Computed values

HSE06 predicts that an O vacancy near the interface of orthorhombic HfO₂(100) on amorphous SiO₂ (at a depth of 5.7 Å inside the orthorhombic HfO₂, measured from interface 2, with 3 Hf nearest neighbours) (remark: one site in one model; this method missed its lab check) has a vertical +1→0 CTL above the VBM of o-HfO₂ of 5.10 eV, an E_rel (q: +1 → 0, after the vertical transition) of 1.02 eV, a vertical 0→+1 CTL above the VBM of o-HfO₂ of 2.99 eV, an E_rel (q: 0 → +1, after the vertical transition) of 1.09 eV and a ΔQ between the relaxed geometries of charge states +1 and 0 of 3.9 amu^½ Å.